We ran HSE06 on the complex formed by interstitial hydrogen and sulfur at the oxygen position in m-hafnium(IV) oxide (remark: S_O–H_i(+7) is lower with its parts further apart; S_O–H_i(+7) may not be converged; the host may rearrange around S_O(+6); S_O(+6) may not be converged; a level of S_O–H_i may be missing) and found that its binding energy Eb for (S_O-H_i)^7+ from S_O^6+ + H_i^+ (positive = bound) is -0.94 eV.